Sc2FeAl4Ga2 (I4/mmm, No. 139) | PBEsol | cell volume per atom 16.9 Å³ per atom
CrPt5 (P4/mmm), -0.5% biaxial strain in the (001) plane | LDA | N(E) within ~0.2 eV of EF 1.253 states/eV per atom | largest single-site spin moment (m_max) 0.000 μ_B
ReVS2Se2 (P-6m2, No. 187) | rVV10 | N(E) within ~0.2 eV of EF 0.899 states/eV per atom | spin polarisation of the electronic states near the Fermi level -14.90 % | GH 32.02 GPa | polycrystalline Young's modulus (Hill) 79.05 GPa | single-crystal elastic constant C11 121.5 GPa | single-crystal elastic constant C12 13.72 GPa
Cd2Sc3AlO8 (R-3m, No. 166) | SevenNet-l3i5 (machine-learned potential) | lowest Γ-point phonon frequency excluding acoustic modes (imaginary reported as negative) 115.1 cm⁻¹
TaCo4Al5 (P4/mmm, No. 123), +0.5% biaxial strain in the (001) plane | PBEsol | computed E_gap 0.00 eV
ZrPt4Se8Te2 (P3m1, No. 156), on the lattice of VPt4Se8Te2 | PBEsol+SOC | N(E) within ~0.4 eV of EF 0.332 states/eV per atom
SrMgZnSi2 (I-4m2, No. 119) | PBEsol | cell volume per atom 20.2 Å³ per atom
K4AuCuAsP (Cm, No. 8), at 2 GPa | N12 | electron band mass 0.36 m_0
Cs3SO4H (P-43m, No. 215), -1% uniaxial strain along [111] | PET-OMat-S (machine-learned potential) | total energy per atom referenced to zero strain 0.208 meV/atom | σ (uniaxial, tension positive) -0.285 GPa
KUF6 (R-3, No. 148) | PBEsol | total magnetic moment per atom 0.12 Bohr magnetons per atom
MoCuAl2 (P4/mmm, No. 123), +2.4% biaxial strain in the (100) plane | OFR2 | reflectivity R(λ = 589 nm) 42.93 % | RI at 589 nm 3.206 | absorption index k at 589 nm 2.187 | RI at 193 nm 2.076 | absorption index k at 193 nm 2.466
Hf2Zr2C2SeS (P3m1, No. 156), P3m1 order with 37% unlike pairs | HSE06 (remark: doubtful: it includes the strain energy of another functional's geometry) | energy measured from that of the P-6m2 ordering with an unlike-pair fraction of 32% 0.635 meV/atom
MoW2S4Se2 (P-3m1, No. 164) | GFN1-xTB (tight binding) | cell volume per atom 17.2 Å³ per atom
Cr2GaN (R3m), spins alternating (11-20) planes | PBEsol | cell volume per atom 10.9 Å³ per atom
Zr2HgGa (P4/mmm, No. 123) | PET-OMat-S (machine-learned potential) | bulk modulus 101 GPa
Lu3CuGeS7 (P6_3, No. 173) | r²SCAN | computed smallest direct gap 1.954 eV
CoPt6In (P4/mmm), -0.5% biaxial strain in the (001) plane | r²SCAN (remark: not the ground state) | N(E) within ~0.2 eV of EF 0.759 states/eV per atom | spin polarisation of the electronic states near the Fermi level 3.94 % | largest single-site spin moment (m_max) 2.354 μ_B | total energy per atom referenced to zero strain 0.692 meV/atom | mean biaxial stress (tension positive) -1.370 GPa
Zr3AlN (Cmcm, No. 63) | r²SCAN+D3(BJ)-ATM | N(E) within ~0.2 eV of EF 0.524 states/eV per atom
MgSnS3 (R-3, No. 148) | PBE0 | computed E_gap 3.08 eV
LiN3 (R-3m, No. 166) | LDA | computed E_gap 3.53 eV
GaNbO4 (P1, No. 1), P1 order with 65% unlike pairs | MACE-MPA-0 (machine-learned potential) | bulk modulus 133 GPa
CaInCl3 (R3m, No. 160) | HSE06 | computed smallest direct gap 4.740 eV | GH 10.14 GPa | polycrystalline Young's modulus (Hill) 26.13 GPa | single-crystal elastic constant C11 35.64 GPa | single-crystal elastic constant C12 14.43 GPa | single-crystal elastic constant C13 14.84 GPa
Li2CdSiS2Se2 (C2, No. 5) | r²SCAN | electron band mass 0.24 m_0
stannite Cu2HgGeS4 (I-42m) | TASK | computed E_gap 0.74 eV [experimental value: Cu2HgGeS4 (high-temperature orthorhombic, Pmn21): band gap 1.6 eV]